Crystal & Symmetry & Method & Formation energy from the elements [eV atom⁻¹] \\
\hline
Ga6P2NSb3 & P3m1, trigonal & r2SCAN & -0.10 \\
Ba4Si3O10 & I4/mmm, tetragonal & PBEsol & -2.76 \\